When TiTaMnNi in F-43m, No. 216 (ε_biax = -1% in the (001) plane) is calculated with GGA-PBEsol, the lowest ω_opt(Γ) (< 0 if imaginary) is 170.7 cm^-1. When YScInN3 in P3m1, No. 156 (ε_biax = -1.5% in the (10-10) plane) is calculated with r²SCAN, the calculated bandgap energy is 1.5 eV. We ran PET-OMat-S (machine-learned potential) on W2MoSnC4 in P3m1, No. 156 and found that its formation energy from the elements is 0.5 eV/atom. When Li2HgSiSe4 in I-42m, No. 121 is calculated with HSE, the m_h* (harmonic average over directions) is 1.550 m₀.